| formula | case | theory | remark | shortest bond of H (in its preferred domain) [Å] | Bader charge of H (in its preferred domain) [e] |
|---|---|---|---|---|---|
| proton bound to oxygen at the 180-degree domain wall on (010) in polar orthorhombic (Pca21) HfO2 | locally Pbca, tetragonal mode reversed, no shift of the polar layers, q = +1, 4-coordinate O site, defect at (0.25, 0.25, 0.25) in the nonpolar parent cell, 53 Å² of wall per defect | r²SCAN+rVV10 | the proton changes its anion as the wall passes; the defect changes its form as the wall passes | 1.02 | 0.60 |